Relaxed structures from a DFT study of SiH4 adsorbed on Ir(211) precovered with 1.6 acac per nm²

They can include metastable forms and reference structures, such as a clean host or a free molecule. Learned potentials proposed many of the starting structures, and made any amorphous part.

A slab (C15H21Ir120O6), relaxed in rev-vdW-DF2 with the first 60 atoms held:
162
Lattice="13.643 0 0 -2.7286 13.3674 0 0 0 27.5" pbc="T T F"
Ir 6.822 0 6
Ir -0.273 1.337 6
Ir 6.276 2.674 6
Ir -0.819 4.01 6
Ir 5.73 5.347 6
Ir -1.364 6.684 6
Ir 5.184 8.02 6
Ir -1.91 9.357 6
Ir 4.639 10.694 6
Ir -2.456 12.031 6
Ir 2.183 0.446 6.788
Ir 8.732 1.782 6.788
Ir 1.637 3.119 6.788
Ir 8.186 4.456 6.788
Ir 1.091 5.792 6.788
Ir 7.64 7.129 6.788
Ir 0.546 8.466 6.788
Ir 7.094 9.803 6.788
Ir 0 11.139 6.788
Ir 6.549 12.476 6.788
Ir 11.187 0.891 7.575
Ir 4.093 2.228 7.575
Ir 10.642 3.565 7.575
Ir 3.547 4.901 7.575
Ir 10.096 6.238 7.575
Ir 3.002 7.575 7.575
Ir 9.55 8.912 7.575
Ir 2.456 10.248 7.575
Ir 9.004 11.585 7.575
Ir 1.91 12.922 7.575
Ir 0 0 8.363
Ir 6.549 1.337 8.363
Ir -0.546 2.674 8.363
Ir 6.003 4.01 8.363
Ir -1.091 5.347 8.363
Ir 5.457 6.684 8.363
Ir -1.637 8.02 8.363
Ir 4.912 9.357 8.363
Ir -2.183 10.694 8.363
Ir 4.366 12.031 8.363
Ir 9.004 0.446 9.151
Ir 1.91 1.782 9.151
Ir 8.459 3.119 9.151
Ir 1.364 4.456 9.151
Ir 7.913 5.792 9.151
Ir 0.819 7.129 9.151
Ir 7.367 8.466 9.151
Ir 0.273 9.803 9.151
Ir 6.822 11.139 9.151
Ir -0.273 12.476 9.151
Ir 4.366 0.891 9.938
Ir 10.914 2.228 9.938
Ir 3.82 3.565 9.938
Ir 10.369 4.901 9.938
Ir 3.274 6.238 9.938
Ir 9.823 7.575 9.938
Ir 2.729 8.912 9.938
Ir 9.277 10.248 9.938
Ir 2.183 11.585 9.938
Ir 8.732 12.922 9.938
Ir 6.795 0.003 10.715
Ir 13.342 1.334 10.714
Ir 6.245 2.674 10.723
Ir 12.801 4.01 10.718
Ir 5.705 5.346 10.714
Ir 12.245 6.673 10.718
Ir 5.158 8.014 10.721
Ir 11.702 9.356 10.721
Ir 4.616 10.689 10.712
Ir 11.157 12.022 10.72
Ir 6.525 12.471 11.441
Ir 2.143 0.438 11.46
Ir 8.7 1.784 11.451
Ir 1.612 3.112 11.454
Ir 8.161 4.453 11.453
Ir 1.06 5.791 11.461
Ir 7.607 7.133 11.486
Ir 0.504 8.458 11.457
Ir 7.068 9.793 11.486
Ir -0.024 11.137 11.454
Ir 11.189 0.884 12.266
Ir 4.104 2.193 12.302
Ir 10.651 3.565 12.297
Ir 3.555 4.898 12.261
Ir 10.108 6.221 12.324
Ir 3.008 7.608 12.299
Ir 9.548 8.902 12.286
Ir 2.457 10.251 12.261
Ir 9.017 11.588 12.325
Ir 1.915 12.924 12.296
Ir 13.633 -0.001 13.115
Ir 6.556 1.341 13.147
Ir -0.534 2.673 13.114
Ir 5.995 4.021 13.146
Ir -1.073 5.349 13.132
Ir 5.451 6.678 13.122
Ir -1.633 8.007 13.12
Ir 4.913 9.368 13.11
Ir -2.161 10.692 13.134
Ir 4.362 12.035 13.109
Ir 8.954 0.431 13.754
Ir 1.893 1.785 13.784
Ir 8.396 3.131 13.763
Ir 1.34 4.447 13.776
Ir 7.904 5.782 13.779
Ir 0.834 7.144 13.793
Ir 7.338 8.455 13.836
Ir 0.237 9.777 13.764
Ir 6.788 11.194 13.767
Ir -0.332 12.491 13.769
Ir 10.83 2.205 14.539
Ir 3.714 3.573 14.505
Ir 3.186 6.187 14.508
Ir 2.091 11.56 14.528
Ir 4.299 0.889 14.559
Ir 10.313 4.866 14.553
Ir 9.783 7.552 14.555
Ir 2.665 8.898 14.591
Ir 9.198 10.242 14.577
Ir 8.632 12.938 14.569
O 6.826 8.442 15.922
H 0.136 1.991 16.321
H 5.041 11.554 16.3
O 11.779 0.234 16.435
C 11.674 1.596 16.419
O 3.154 9.671 16.396
C 2.967 11.022 16.385
O 9.986 8.071 16.477
C 9.861 9.421 16.496
H -1.692 9.876 16.538
O 4.2 0.536 16.629
C 10.308 2.157 16.584
O 10.261 4.569 16.624
C 8.518 10.035 16.578
C 1.564 11.491 16.582
H 12.805 3.402 16.817
C 7.32 9.21 16.78
H 3.974 12.894 16.798
H 9.573 1.397 16.883
C 12.904 2.312 16.907
H 0.891 10.681 16.892
C 4.147 11.812 16.888
C 11.042 10.143 17.098
H 10.901 11.232 17.06
C 10.07 3.463 17.204
H 8.505 10.968 17.155
C 1.226 12.781 17.167
H 4.329 11.555 17.947
H 13.081 2.045 17.965
H 5.627 8.845 18.044
C 6.644 9.249 18.118
H 11.171 9.818 18.146
H -0.585 12.568 18.249
H 6.627 10.274 18.514
C 0.473 12.803 18.463
H 8.455 3.2 18.558
C 9.515 3.507 18.595
H 7.233 8.637 18.822
H 3.246 0.435 18.913
H 9.57 4.526 18.996
H 0.842 12.041 19.163
H 10.036 2.799 19.255
